compound & case & theory & remark & result \\
\hline
w-Al0.67Sc0.33N:Gd with Gd at 12.5% of cation sites & zero pressure, one Al26Sc16Gd6N48 SQS, single-domain state & DFT-PBEsol & the same calculation in r2SCAN+rVV10 missed its lab check & piezoelectric strain coefficient d33 36.9 pm/V; piezoelectric strain coefficient d31 -13.9 pm/V; piezoelectric strain coefficient d15 -3.0 pm/V; clamped-film piezoelectric coefficient d33,f along c 16.35 pm/V \\
Zn-Zr co-doped wurtzite Al0.75Sc0.25N with 8.33% Zn and 8.33% Zr on the cation sites & zero pressure, one Al28Sc12Zr4Zn4N48 SQS, single-domain state & r2SCAN+rVV10 & this method missed its lab check & piezoelectric strain coefficient d33 24.0 pm/V; piezoelectric strain coefficient d31 -8.8 pm/V; piezoelectric strain coefficient d15 -3.1 pm/V; clamped-film piezoelectric coefficient d33,f along c 12.61 pm/V \\
Hf0.5Zr0.5O2 (polar orthorhombic, No. 29) doped with In and Ta on 12.5% and 12.5% of the cation sites respectively & at zero stress, single quasirandom Hf12Zr12In4Ta4O64 supercell without domain walls, tensor axes: 1 long axis, 3 along P (P = 0 in fluorite) & DFT (LDA) & not checked against measurements & piezoelectric strain coefficient d33 -3.1 pm/V; piezoelectric strain coefficient d31 -3.3 pm/V; piezoelectric strain coefficient d32 -1.5 pm/V; piezoelectric strain coefficient d15 -2.8 pm/V; piezoelectric strain coefficient d24 7.8 pm/V; clamped-film piezoelectric coefficient d33,f along c -4.68 pm/V \\
wurtzite AlN doped with B (8.33% of all cation sites), with the dopants filling adjacent c-planes in sequence & relaxed lattice, Al44B4N48 simulation cell, single ferroelectric domain & DFT-PBEsol & the same calculation in r2SCAN+rVV10 missed its lab check & piezoelectric strain coefficient d33 5.8 pm/V; piezoelectric strain coefficient d31 -2.4 pm/V; piezoelectric strain coefficient d15 -2.6 pm/V; clamped-film piezoelectric coefficient d33,f along c 4.35 pm/V \\